Computed values

With HSE06-D3(BJ)//r²SCAN+rVV10, we obtain for the reaction [C7H8N]* + HfCl4 → Cl* + [C7H8N]HfCl3 at a full inhibitor layer of p-toluidine (bound by toluidine + OH* → C7H8N* + H2O; 4.2 per nm²) on amorphous HfO2 with 6.7 OH per nm² (1.19 nm² cell) (remark: not checked against measurements; an unconfirmed saddle; one patch of a glass that a learned potential made) a ΔE‡ relative to the separated reactants of 0.67 eV and an activation energy from the adsorbed state of 1.17 eV.